Simulation summary

Crystal, Method, Remark, Thermochemical threshold energy at 0 K [eV]
the gas-phase dissociative ionization e⁻ + V(NMe2)4 → V(NMe2)3 + NMe2⁺ + 2 e⁻, PBE0-D3(BJ)//ωB97X-D3(BJ), "not checked against measurements; a ground state's spin is unsure; the ion is taken intact, though it has a lower isomer", 11.57
gas-phase ion-pair formation e⁻ + AsH(NHMe)2 → As(NHMe)2⁺ + H⁻ + e⁻, ωB97M-V//ωB97X-D3(BJ), not checked against measurements, 8.03